r2SCAN with a full core hole predicts that an O atom (neighbours Zn at 1.89 Å (which has 4 O), Zn at 1.97 Å (5 O), In at 2.09 Å (6 O)) in a-InGaZnO4 (cooling rate 270 K/ps) (defect-free, quenched sample 2, 1 eV broadening, energy scale calibrated to ZnO's measured peak) (remark: such values missed their lab check; a learned potential made the glass) has an O K-edge absorption onset at a cross section of 0.25 Mb of 531.33 eV, a centroid energy of the O K-edge absorption spectrum between 528 and 548 eV of 538.50 eV, an O K-edge XANES peak energy (peak 1 of 3) of 533.9 eV, an O K-edge photoabsorption peak location (no. 2 of 3) of 538.3 eV and an oxygen K-edge NEXAFS peak position (3rd peak out of 3) of 544.8 eV.